rev-vdW-DF2 gives O3 adsorbed on bare cubic TaN(100), distorted (coverage 0.65 per nm², intact) (remark: the thin slab distorts; the surface is metastable, as it has a lower form; at best metastable, as a reacted form is lower in r2SCAN+rVV10) a shortest adsorbate–surface O–Ta distance of 1.94 Å.